Q: What does r2SCAN with hybrid band edges give for an a-Hf₂Sc₂O₇/monolayer WSe₂ stack (remark: a learned potential made the glass; this method failed its lab check)?
A: The conduction band offset (Hf₂Sc₂O₇ minus WSe₂) is 2.032 eV and the valence band offset (barrier for holes from WSe₂ into Hf₂Sc₂O₇) is 2.284 eV.

Task: estimate the r2SCAN with HSE06 band edges result for a LaPt₅ contact to InP (001) (remark: this method failed its lab check).
Answer: Schottky barrier height for electrons 0.36 eV and Schottky barrier height for holes 0.98 eV

Task: estimate the r2SCAN+rVV10 with HSE06 band edges result for Fd3̄m Ti₂C (100)/P6₃/mmc LaSeF (101̄0) (remark: this method failed a lab check: a barrier's change between two metals on one substrate).
Answer: Schottky barrier height for electrons -0.19 eV and Schottky barrier height for holes 2.64 eV

Task: estimate the r2SCAN with HSE06 band edges result for a Ti₃AlC₂ contact to CdS (0001) (remark: this method failed its lab check).
Answer: Schottky barrier height for electrons 0.18 eV and Schottky barrier height for holes 1.98 eV

Task: estimate the r2SCAN+rVV10 with HSE06 band edges result for V (110) on top of CaF₂ (111).
Answer: Schottky barrier height for electrons 2.74 eV

Task: estimate the r2SCAN+rVV10 with HSE06 band edges result for Pt (111) on top of tetragonal zirconia-type HfO₂ (001).
Answer: Schottky barrier height for electrons 2.58 eV
In the lab, Pt on HfO2 shows a Schottky barrier for electrons of 3.3 eV (film, from band gap minus valence band offset, XPS).

Task: estimate the r2SCAN+rVV10 with HSE06 band edges result for P6₃/mmc Be (101̄0)/P2₁/c ZrO₂ (111̄) (remark: this method failed a lab check: a barrier's change between two metals on one substrate).
Answer: Schottky barrier height for electrons 1.12 eV and Schottky barrier height for holes 4.08 eV

Task: estimate the r2SCAN with HSE06 band edges result for an YIn₃ contact to ZnO (101̄0) (remark: this method failed its lab check).
Answer: Schottky barrier height for electrons -0.60 eV and Schottky barrier height for holes 3.10 eV